Simulation summary

| compound | space group | theory | mean atomic volume [A^3/atom] |
|---|---|---|---|
| CGe | I212121 | DFT (PBEsol) | 12.1 |
| HfZr2Se3S3 | P1 | SCAN+rVV10 | 24.2 |